1. TiVW2N4 (Amm2, orthorhombic): PET-OMAD-S (machine-learned potential) (remark: without LO-TO splitting) highest Γ-point phonon frequency 661 cm^-1
2. HfZr3C2N2 (Cmmm): PBEsol E_form -1.49 eV atom⁻¹
3. Lu3O4Br (P4/mmm, tetragonal): rMS-RPBEl me* 0.37 m₀
4. Ba2WO4 (I4/mmm, tetragonal): SevenNet-l3i5 (machine-learned potential) (remark: doubtful: it relaxed to a cell whose proportions differ from the given one's by over 8%) B0 84 GPa
5. BaZn2Si (R-3m), on the lattice of BaCu2Si: HSE06 average DOS within approximately ±0.2 eV of the Fermi level 0.468 states/eV per atom, average Fermi velocity 5.692 10⁵ m/s
6. GaB2 (P6/mmm, hexagonal): vdW-DF3-opt1 average DOS within approximately ±0.2 eV of the Fermi level 0.169 states/eV per atom, average Fermi velocity 15.79 10⁵ m/s
7. Zr3N4 (Fd-3m): PBEsol (remark: doubtful) orientation-averaged phonon thermal conductivity at room temperature 9.472 W/m·K, orientation-averaged phonon thermal conductivity at room temperature for isotopically pure material 9.575 W/m·K
8. ScTi5 (P-62m, hexagonal): PBEsol lowest optical phonon frequency at Γ (imaginary shown as negative) 139.3 cm^-1
9. Ca4PTe2Cl (I4/mmm, tetragonal): PET-OMAD-S (machine-learned potential) lowest optical phonon frequency at Γ (imaginary shown as negative) 47.35 cm^-1
10. Sn2Si4GeC (Cmm2, orthorhombic): PET-MAD-S 1.6 (machine-learned potential) B0 86 GPa
11. Ni2CuSn (I4/mmm, tetragonal), +2% biaxial strain parallel to (001), zero out-of-plane strain: PET-MAD-S 1.6 (machine-learned potential) E_strained − E_unstrained 9.013 meV per atom, average in-plane normal stress (+ tensile, − compressive) 5.323 GPa
12. BaCa3Ir2Ag2N2 (Fmmm, orthorhombic): r2SCAN density ρ 7.048 g/cm³, mean NN distance 2.446 angstrom, unit-cell edge length a 7.529 angstrom, unit cell dimension b 10.31 angstrom, unit-cell edge length c 10.76 angstrom, mean Ba–neighbor distance (2 nearest neighbors) 2.808 angstrom